Calculated properties

When a freestanding (100)-oriented nonpolar Pbcn HfO$_{2}$ thin film with a thickness of 2 cation layers (indices based on a 4.9 × 5.7 × 5.2 Å unit cell, bare surfaces) is calculated with r2SCAN+rVV10 (remark: not checked against measurements; the film left that phase as it relaxed, and what it became depends on the search), the average Bader charge on the cations of cation plane 1, counting inwards from the surface (mean of the two sides) is 2.60 e.

We ran r2SCAN+rVV10 on a substrate-free Hf$_{0.5}$Zr$_{0.5}$O$_{2}$ film with a thickness of 6 cation layers, cut parallel to the (010) plane of the polar Pca21 crystal (polar axis: c, ordering: alternate Hf and Zr planes, adsorbate loading per face: 1 HCl per 27 Å²) (remark: not checked against measurements) and found that its average Bader charge on the cations of cation plane 1, counting inwards from the surface (mean of the two sides) is 2.62 e, its average Bader charge on the cations of cation plane 2, counting inwards from the surface (mean of the two sides) is 2.67 e and its average Bader charge on the cations of cation plane 3, counting inwards from the surface (mean of the two sides) is 2.67 e.

When a free-standing (010) film of 6 cation layers cut from antipolar orthorhombic (Pbca) ZrO2 (indexed on a 10.1 × 5.3 × 5.1 Å cell, with 5 H2O taken up on each face per 51 Å² cell) is calculated with r2SCAN+rVV10 (remark: not checked against measurements), the average Bader charge on the cations of cation plane 1, counting inwards from the surface (mean of the two sides) is 2.70 e, the average Bader charge on the cations of cation plane 2, counting inwards from the surface (mean of the two sides) is 2.68 e and the average Bader charge on the cations of cation plane 3, counting inwards from the surface (mean of the two sides) is 2.68 e.

When a free-standing θ-Al$_{2}$O$_{3}$(100) slab (C2/m) with 6 cation layers (indices based on a 11.8 × 2.9 × 5.6 Å unit cell, 2×1 supercell, coverage of 2 HCl per 33 Å² on each side) is calculated with r2SCAN+rVV10 (remark: not checked against measurements), the average Bader charge on the cations of cation plane 1, counting inwards from the surface (mean of the two sides) is 2.50 e, the average Bader charge on the cations of cation plane 2, counting inwards from the surface (mean of the two sides) is 2.50 e and the average Bader charge on the cations of cation plane 3, counting inwards from the surface (mean of the two sides) is 2.50 e.

When an unsupported w-AlN(10$\bar{1}$0) film (P6_3mc, 5 cation layers) (bare surfaces) is calculated with r2SCAN+rVV10 (remark: not checked against measurements), the average Bader charge on the cations of cation plane 1, counting inwards from the surface (mean of the two sides) is 2.39 e, the average Bader charge on the cations of cation plane 2, counting inwards from the surface (mean of the two sides) is 2.42 e and the average Bader charge on the cations of cation plane 3, counting inwards from the surface (mean of the two sides) is 2.42 e.